With RPBE at r2SCAN's lattice, we obtain for a complex of a Sc dopant on a Si site and a C-on-Si antisite defect in 4H-SiC (4H polytype, charge -1, C1 symmetry, local vibrational mode: the highest of 5, mostly of atoms other than the defect's C, in a phonon gap) (remark: its lab check passed, but had no case like this) a harmonic wavenumber (96-site cell, one k-point) of 717 cm-1.
Calculations on the band of the symmetric stretch of H bonded to B and Mo (mixed with the antisymmetric Mo-B stretch of B bonded to four Mo; antisymmetric stretch of H bonded to B and Mo; the 3rd highest in wavenumber of 3 such; one mode per cell) at the reacting site after the step BH3 → BH2* + H* on clean Mo(110) surface (in-plane cell area of 1.1 nm²) with r2SCAN+rVV10 (remark: such values missed their lab check in r2SCAN+rVV10; the product may have lower forms) yield a harmonic wavenumber of 671 cm-1 and a harmonic wavenumber with D in place of H of 552 cm-1.
With rev-vdW-DF2, we obtain for the band of the O-H stretch of hydrogen-bonded OH bonded to three Al (the higher in wavenumber of 2 such; one mode per cell) at the reacting site after the step O-H* + HfCl4 → O-HfCl3* + HCl on hydroxylated α-Al<sub>2</sub>O<sub>3</sub>(1-102) with terminal and bridging OH densities of 4.1 and 4.1 nm⁻² (in-plane cell area of 1.2 nm²) (remark: such values missed their lab check in r2SCAN+rVV10; the product may have lower forms) a harmonic wavenumber of 2590 cm-1.
Calculations on the band of the O-H stretch of OH bonded to Si and Y (one mode per cell) at the reacting site before the step Y-O-H* + HfCl4 → Y-O-HfCl3* + HCl (earlier: YCp3 binds at O-H and loses Cp as CpH, then H2O replaces the grafted group's Cp with OH, releasing CpH (twice)) on Q³ α-cristobalite SiO<sub>2</sub>(101) surface (4.9 SiOH nm⁻²) (in-plane cell area of 1.6 nm²) with r2SCAN+rVV10 (remark: such values missed their lab check in r2SCAN+rVV10; one OH had gained or lost an atom beforehand, which the equation doesn't show; noisy force constants) yield a harmonic wavenumber of 3832 cm-1, an anharmonic wavenumber (Morse estimate) of 3647 cm-1 and a harmonic wavenumber with D in place of H of 2791 cm-1.
Calculations on a complex of a N dopant on an O site and a N dopant on an O site in rhombohedral perovskite LaAlO<sub>3</sub> (charge 0, C1 symmetry, local vibrational mode: the only one found about its light atoms) with PBEsol at r2SCAN's lattice (remark: its lab check passed, but had no case like this) yield a harmonic wavenumber of 804 cm-1.
With r2SCAN+rVV10, we obtain for the band of the rock of CH3 bonded to C (mixed with the skeletal bend at Al bonded to C and three O; the 4th highest in wavenumber of 4 such; one mode per cell) at the reacting site before the step O-AlMe(OiPr)* + H2O → O-Al(OH)(OiPr)* + CH4 (earlier: AlMe2(OiPr) monomer binds at O-H and loses Me as CH4) on amorphous InGaZnO<sub>4</sub> surface model (OH coverage = 6.9 nm⁻²) (in-plane cell area of 1.2 nm²) (remark: such values missed their lab check in r2SCAN+rVV10; one small patch, and a learned potential made the glass) a harmonic wavenumber of 458 cm-1 and a harmonic wavenumber with D in place of H of 412 cm-1.
Calculations on the band of the antisymmetric W-O stretch of O bonded to Mo and two W (one mode per cell) at the reacting site before the step MoO2Cl* → MoO2* + Cl* (earlier: MoO2Cl2 dissociates at its bond to Cl) on clean W(110) surface (in-plane cell area of 1.1 nm²) with r2SCAN+rVV10 (remark: such values missed their lab check in r2SCAN+rVV10; other bonds also changed, which the equation doesn't show) yield a harmonic wavenumber of 320 cm-1.
Calculations on a complex of an O dopant on an As site and a C dopant on an As site in zinc-blende AlAs (charge 0, Cs symmetry, local vibrational mode: the highest of 12 found about its light atoms, mainly a stretch of Al-C) with HSE06 at r2SCAN's lattice (remark: further local modes may be missing) yield a harmonic wavenumber (64-site cell, one k-point) of 690 cm-1.
Calculations on the band of the O-H stretch of OH bonded to three La (the lower in wavenumber of 2 such; one mode per cell) at the reacting site before the step O-H* + MoO2Cl2 → O-MoO2Cl* + HCl on hydroxyl-covered (0001) facet of hexagonal-phase La<sub>2</sub>O<sub>3</sub> (10.0 OH/nm²) (in-plane cell area of 1.2 nm²) with r2SCAN+rVV10 (remark: such values missed their lab check in r2SCAN+rVV10; one of several forms of this termination) yield a harmonic wavenumber of 3765 cm-1, an anharmonic wavenumber (Morse estimate) of 3577 cm-1 and a harmonic wavenumber with D in place of H of 2740 cm-1.
Calculations on the band of the skeletal bend at S bonded to C and three O (the lower in wavenumber of 2 such; 2 modes per cell) at the reacting site after the step OH* + MeSO3H → O3SMe* + H2O on hydroxylated monoclinic HfO2(-111), with 2.3 terminal OH and 2.3 bridging OH per nm² (1.3 nm² cell) with r2SCAN+rVV10 (remark: such values missed their lab check in r2SCAN+rVV10; the product may have lower forms) yield a harmonic wavenumber (intensity-weighted mean) of 388 cm-1 and a harmonic wavenumber with D in place of H of 370 cm-1.
With RPBE at r2SCAN's lattice, we obtain for a complex of the O self-interstitial and the O self-interstitial in ordered Hf<sub>0.5</sub>Zr<sub>0.5</sub>O<sub>2</sub> (Pc) (polar orthorhombic phase, Hf and Zr in alternate (001) planes, charge 0, at a 3-fold site of O, C1 symmetry, local vibrational mode: the 2nd highest of 2, mainly a stretch of O-O) (remark: its lab check passed, but had no case like this; the structure may be metastable in r2SCAN) a harmonic wavenumber of 885 cm-1.
Calculations on a complex of a missing O atom and a B dopant on a Si site in zircon-type HfSiO<sub>4</sub> (charge 0, Cs symmetry, local vibrational mode: the highest of 2) with PBEsol at r2SCAN's lattice (remark: its lab check passed, but had no case like this) yield a harmonic wavenumber of 1205 cm-1.
Calculations on the band of the antisymmetric Si-N stretch of NH bonded to two Si (one mode per cell) at the reacting site after the step Mo(CO)6 → Mo(CO)5* + CO on β-Si<sub>3</sub>N<sub>4</sub>(0001) with surface densities of 6.0 nm⁻² for NH<sub>2</sub> and 6.0 nm⁻² for NH (in-plane cell area of 1.5 nm²) with r2SCAN+rVV10 (remark: such values missed their lab check in r2SCAN+rVV10; the product may have lower forms; less sure, as it couples to atoms that were held) yield a harmonic wavenumber of 932 cm-1.
With r2SCAN meta-GGA, we obtain for a complex of a Zn dopant on a Ga site and a N dopant on an As site in ZB GaAs (charge -1, C3v symmetry, local vibrational mode: the 2nd highest of 2) a harmonic wavenumber of 423 cm-1, a harmonic wavenumber (64-site cell, one k-point) of 428 cm-1 and a harmonic wavenumber (¹⁵N in place of ¹⁴N at the defect's N) of 409 cm-1.
Calculations on Mg on In's site next to O on P's site in zinc-blende InP (F-43m) (charge 0, C3v symmetry, local vibrational mode: the highest of 4, shared by the defect's Mg and O) with RPBE at r2SCAN's lattice (remark: may lie within the host's longitudinal optical band) yield a harmonic wavenumber (64-site cell, one k-point) of 373 cm-1.
With rev-vdW-DF2, we obtain for the band of the antisymmetric C-H stretch of CH3 bonded to N (2 modes per cell) at the reacting site before the step SiMe3* → SiMe2* + Me* (earlier: SiMe3(NMe2) dissociates at its bond to NMe2) on clean Ru(0001) surface (in-plane cell area of 1.0 nm²) (remark: such values missed their lab check in r2SCAN+rVV10) a harmonic wavenumber (intensity-weighted mean) of 2929 cm-1.